DFT results

Calculations on Pd<sub>3</sub>CuH<sub>4</sub> (Pbam) with r²SCAN yield a ΔE<sub>f</sub> of -0.02 eV atom⁻¹.
Calculations on the (1 0 0) surface of FeCo<sub>2</sub>Ni<sub>3</sub>Pt<sub>3</sub> (Imm2) with r²SCAN yield a surface energy σ of 2.19 J m⁻².
With HSE06, we obtain for SrGe<sub>2</sub>O<sub>5</sub> (P-1) a calculated smallest direct band-gap energy E<sub>g</sub>,dir of 4.39 eV.
With Boltzmann equation in r2SCAN+rVV10, we obtain for BaSn<sub>3</sub>S<sub>4</sub> (Pm) a Wigner coherence term as a fraction of the total lattice thermal conductivity at 300 K (r2SCAN, Boltzmann transport) of 13.69 %, an anisotropy factor κ<sub>lat</sub>(max)/κ<sub>lat</sub>(min) at T = 300 K from the BTE with the r2SCAN meta-GGA of 1.74, a κ<sub>lat</sub> along the lowest-conductivity axis (T = 300 K, BTE, r²SCAN) of 0.90 W/m-K, a r2SCAN Boltzmann-equation mean phonon linewidth relative to frequency at 300 K of 5.37 % and a direction-averaged lattice contribution to the thermal conductivity at 300 K from Boltzmann transport theory at the r2SCAN level of 1.16 W/m-K.
Calculations on Ge5P6 (P21/m) with HSE06 yield a cell volume per atom of 26.6 Å³ per atom.
With r²SCAN, we obtain for AcBiO4 (Cmc21) a calculated Kane energy at the minimum direct band gap of 0.71 eV.
Calculations on Si<sub>7</sub>Se<sub>12</sub>S<sub>2</sub> (I-4) with r²SCAN yield a cell volume per atom of 43.8 Å³ per atom.
Calculations on Zn<sub>4</sub>SeS<sub>3</sub> (Amm2) with HSE06 yield a calculated VBM–CBM gap of 3.10 eV.
With r2SCAN+rVV10, we obtain for the (100) surface of PtGeTe (P213) a work function Φ of 4.85 eV.
With r²SCAN, we obtain for CaB<sub>2</sub>C<sub>14</sub> (Fmm2) a crystallographic density D<sub>x</sub> of 1.95 g/cm³, an energy above the convex hull of competing phases of 38 meV atom⁻¹ and an E<sub>coh</sub> per atom of 7.22 eV atom⁻¹.
With the Bethe-Salpeter equation (on r2SCAN's bands), we obtain for CsKI<sub>2</sub> (P4/mmm) (gap: G0W0) a lowest singlet exciton binding energy from the Bethe–Salpeter equation of 0.769 eV, an energy separation from S<sub>1</sub> to the first bright excitonic state of 0.000 meV, an E(first non-dark singlet) − E(S<sub>1</sub>) of 0.000 meV, a total oscillator strength f<sub>tot</sub> of the first bright exciton of 1.91 per nm³, an oscillator strength f of the lowest-energy bright exciton, maximized over light polarization of 5.7 per nm³ and an exciton singlet–triplet splitting of 163.2 meV.
With r²SCAN, we obtain for OsBeGe (I4mm) a cell volume per atom of 12.1 Å³ per atom.
Calculations on Ba<sub>2</sub>ZnN<sub>2</sub> (I4/mmm) (temperature: 600, bands: hse06, carriers: holes, doping: 19) with strained cells' levels (r2SCAN, without spin-orbit coupling) yield a deformation potential constant for holes of 1.5 eV.
Calculations on Bi<sub>4</sub>WO<sub>8</sub>Te (Ima2) with r²SCAN yield a ΔE<sub>f</sub> of -1.52 eV atom⁻¹.
With GGA-PBEsol, we obtain for TiPt<sub>4</sub>Zn<sub>2</sub>Al (P4/mmm) a ΔE<sub>f</sub> of -0.80 eV atom⁻¹.
Calculations on In<sub>7</sub>SnO<sub>12</sub> (R-3) with r²SCAN yield an elastic shear modulus of 59 GPa and a Young's modulus (Y) of 157 GPa.
With ensemble Monte Carlo (on r2SCAN's valleys corrected by HSE06), we obtain for Li<sub>2</sub>In<sub>4</sub>AlAs<sub>3</sub>Se<sub>4</sub> (I-4m2) (bands: hse06, direction: fastest, kelvin: 300, field: 100, length: 50) an electron peak velocity v<sub>peak</sub> of 2.05 10⁷ cm/s, a field required for 90% of maximum electron velocity of 16 kV/cm, an electric field at peak electron drift velocity of 22 kV/cm, a drop in electron drift velocity from its peak to its value at twice the peak field of 31 %, an electron v<sub>d</sub> (100 kV/cm) of 0.85 10⁷ cm/s and an electron ⟨E⟩ at 100 kV/cm of 0.834 eV.
With r²SCAN, we obtain for CsCuPTeSe2 (P21/c) a ΔE<sub>f</sub> of -0.57 eV atom⁻¹.
Calculations on inverse spinel MgIn<sub>2</sub>S<sub>4</sub> (Imma) with r2SCAN+rVV10 yield a ΔE<sub>f</sub> of -1.05 eV atom⁻¹.
Calculations on wurtzite AlP with GW (G₀W₀@r2SCAN) yield a calculated VBM–CBM gap of 3.04 eV. Experimentally, AlP (F-43m) has a band gap of 2.45 eV (300 K).
With r²SCAN, we obtain for HfTa<sub>4</sub>WAs<sub>6</sub> (P3m1) a cell volume per atom of 17.5 Å³ per atom.
With r²SCAN, we obtain for Hf<sub>3</sub>Ti<sub>2</sub>TaN<sub>6</sub> (P-6m2) a superconducting gap variation over the Fermi surface (r2SCAN) of 57 %, a r2SCAN superconducting coherence length in the clean limit of 21 nm, a λ<sub>L</sub> (clean limit) of 74 nm, an electron–phonon coupling constant times mean square phonon energy in r2SCAN of 1150 meV² and a logarithmic moment ω<sub>log</sub> of the Eliashberg spectral function at the r2SCAN level of 27.3 meV.
Calculations on the (1 1 1) surface of Hg<sub>2</sub>As<sub>3</sub>P (Pc) with r²SCAN (remark: may be polar) yield a surface energy σ of 0.40 J m⁻².
Calculations on Fe<sub>3</sub>RuB<sub>16</sub> (P2/m) with r²SCAN yield a ΔE<sub>f</sub> of -0.06 eV atom⁻¹.